Simulation summary

PW6B95-D3(BJ)//ωB97X-D3(BJ) predicts that the gas-phase reaction of In(CH3)3 with CH3C(O)OH to form In(CH3C(O)O)(CH3)2 by proton transfer and CH4 elimination (remark: the same calculation in ωB97M-V missed its lab check on activation energies) has an activation enthalpy at 298 K relative to the separated reactants on the singlet surface of -24.2 kJ mol⁻¹.
r2SCAN on HSE06 geometries gives Zr on the Si site next to B on the Si site in low quartz (silicon dioxide) (charge 0, spin 1/2, about C1 symmetry, nucleus: Zr with 5 O at 1.91 to 2.84 Å, part of the defect, 2.06 Å from the atom with the most spin) (remark: the isotropic part is numerically unsure by about 3 MHz; the isotropic part lacks core polarization; in a test radical the isotropic part was over 25% off the all-electron value) an isotropic component of the ⁹¹Zr hyperfine tensor of 0.72 MHz.
LAK on r2SCAN geometries gives Y-substituted cubic SrTiO3 (Pm-3m) ([Y] = 1.0×10²¹ cm⁻³, 6.25% of Sr sites) (periodically repeated neutral dopants, lattice constants fixed at the undoped r2SCAN values, no SOC) (remark: the same calculation in HSE06 missed its lab check; forms that distort the whole host were lower) a calculated doped-minus-undoped band gap difference using the host-like band edges of 0.104 eV.
rev-vdW-DF2 gives SiH3CH3* dissociation to SiH2CH3* + H* over Si-precovered, Si-terminated Mo3Si(110) (8.9 adatoms/nm²) (surface cell area 1.35 nm²) (remark: this method missed its lab check on clean surfaces' barriers; the barrier may be too low, as DFT didn't follow the whole path; it binds differently on the clean surface) a transition-state energy relative to that on the clean surface, both referenced to the gas phase of 1.08 eV.
r2SCAN meta-GGA gives a substrate-free layer, 1.83 nm thick, parallel to the (001) plane of zirconium disilicide (Cmcm) (10-atomic-layer film with current flowing along [1-10] at 300 K) (remark: not checked against measurements) a G_ball/W of 4.25 G₀/nm, a ballistic conductance per unit cross-sectional area of 0.180 ×10¹⁵ S/m², a ballistic conductance per unit area relative to bulk of 0.796 and a fraction of bulk conductivity at the same constant scattering time of 0.492.
RPBE gives Sc segregated to the coincidence interface between Cu(111) and Ru(0001) (0.72 nm² of interface per solute atom, supercell with 13:12 surface cells, rotation angle 16.1°, in-plane strains in Ru of -2.7% and -2.7%) (remark: the same calculation in r2SCAN missed its lab check; an idealized interface, with no sites tried inside the Ru; the conductor would break within itself first) a ΔW_sep per solute atom (Rice-Wang), solute on the Cu fracture surface, negative for embrittlement of 0.42 eV.
HSE06 ΔSCF on r2SCAN+rVV10 geometries gives a surface Si atom (bonded to 3 N, and to N of the adsorbate; 0.2 Å below the adsorbate-free surface's top heavy atom; Si-N 1.63 to 1.79 Å, Si-adsorbate N 1.85 Å) beside intact adsorbed Sn(NMe2)4 on clean β-Si3N4(0001) slab (adsorption density 0.67 nm⁻²) (remark: its lab check passed, but had no case like this; the surface is metastable, as it has a lower form) a binding energy Eb of the silicon 2p3/2 level with respect to the vacuum level of the surface without adsorbates (calibrated to one measured line) of 106.91 eV and a ΔBE(Si 2p3/2) vs. the substrate peak of 0.10 eV.
r2SCAN molecular dynamics predicts that the recoil ejection of O from the surface of initially bare cubic TaN(100), then modified (added O: 10.4 per nm²) (kick along the outward normal to the O atom, which has 2 O-Ta bonds to the surface and is outermost, 0.77 nm² cell at 0 K, one trajectory after a recoil of 9.677 eV) has a potential energy change ΔV at 5.14 fs along the trajectory of 1.85 eV, a potential energy change ΔV at 11.28 fs along the trajectory of 4.99 eV, a potential energy change ΔV at 19.58 fs along the trajectory of 7.08 eV, a potential energy change ΔV at 30.57 fs along the trajectory of 7.98 eV, a potential energy change ΔV at 44.23 fs along the trajectory of 8.45 eV and a potential energy change ΔV at 60.1 fs along the trajectory of 8.68 eV.
transition-state theory on RPBE predicts that a single Ti adatom on Fe(100) (remark: the same calculation in r2SCAN+rVV10 missed its lab check on barriers; a lower route may have been missed; functionals disagree on its spin; the prefactor is assumed, and may be tenfold off) has an adatom-surface atom exchange rate per path at 25 °C of 0.016 s⁻¹, an adatom-surface atom exchange rate per path at 100 °C of 13 s⁻¹, an adatom-surface atom exchange rate per path at 250 °C of 27000 s⁻¹ and an adatom-surface atom exchange rate per path at 400 °C of 1.9e+06 s⁻¹.
r2SCAN meta-GGA predicts that polar orthorhombic (Pca21) Hf0.5Zr0.5O2 with Ca on 6.25% of the cation sites and compensating vacancies on 3.12% of the O sites ((001) film at 0% biaxial strain, one quasi-random Hf15Zr15Ca2O62 cell, uniform polarization reversal through the tetragonal structure) (remark: the same calculation in r2SCAN+rVV10 missed its lab check; real films switch at far lower fields) has an intrinsic Ec from the steepest slope of the path (forward) of 8.4 MV/cm and an intrinsic coercive field for backward switching, from the steepest slope of the energy path of 2.5 MV/cm.
r2SCAN+rVV10//rev-vdW-DF2 predicts that CH4* dissociation to CH3* and H* on the Al/Co-terminated CoAl(110) surface at a preadsorbed AlCl coverage of 4.4 nm⁻² (surface cell area 0.91 nm²) (remark: the same calculation in rev-vdW-DF2 missed its lab check on clean surfaces' barriers; the slab's lower magnetic state isn't used) has a reverse activation barrier from the separately adsorbed products of 1.13 eV, an ETS − E(gas-phase reactant) of 0.39 eV and a transition-state energy relative to that on the clean surface, both referenced to the gas phase of 0.00 eV.
transition-state theory on r2SCAN+rVV10 predicts that an isolated Sb adatom at a close-packed step edge of Pt(100) (remark: this method missed its lab check on barriers; the program warned about an electronic state) has a per-path rate constant for hopping along the foot of the step at 25 °C of 22 s⁻¹, a per-path rate constant for hopping along the foot of the step at 100 °C of 3800 s⁻¹, a per-path rate constant for hopping along the foot of the step at 250 °C of 1.4e+06 s⁻¹ and a per-path rate constant for hopping along the foot of the step at 400 °C of 3.5e+07 s⁻¹.
RPBE on rescaled r2SCAN geometries gives a free-standing 1.07 nm thick (001) film of TiSi2 (Cmcm) (6 atomic layers, 300 K, current along [1-10]) (remark: not checked against measurements) a G_ball/W of 4.07 G₀/nm, a ballistic conductance per unit cross-sectional area of 0.292 ×10¹⁵ S/m², a ballistic conductance per unit area relative to bulk of 1.23 and a fraction of bulk conductivity at the same constant scattering time of 1.41.
optB88-vdW on rev-vdW-DF2 geometries predicts that an ordered monolayer of the amine C10H6F17N (R-NH2 → RNH2*, R = 1H,1H,2H,2H-perfluorodecyl) on bare Ru(0001) surface (Γ = 2.27 molecules nm⁻², 1/cell) (remark: not checked against measurements; noisy by about 0.05 eV) has a surface work function prior to functionalisation of 5.32 eV.
TASK predicts that the V_O + 2H defect close to the HfSiO4/Si(001) interface (in amorphous HfSiO4, 0.4 Å from interface 1, where the upper (001) face of Si meets HfSiO4) (remark: one site in one model; one charge is only metastable; the passivant doesn't stay bonded at the defect; the same calculation in HSE06 missed its lab check) has a (+1/0) charge transition level above the Si VBM of -0.32 eV.
DFT-LDA predicts that vacancy-compensated Gd-doped Pca2₁ Hf0.75Zr0.25O2, Gd on 12.5% of cation sites and vacancies on 3.12% of O sites (zero stress, single Hf21Zr7Gd4O62 SQS, single domain, axis 1 ∥ long axis, axis 3 ∥ P (fluorite reference)) (remark: not checked against measurements) has an elastic modulus C11 of 359 GPa, an elastic modulus C22 of 387 GPa, an elastic modulus C33 of 388 GPa, an elastic modulus C23 of 141 GPa, an elastic modulus C13 of 134 GPa and an elastic modulus C12 of 159 GPa.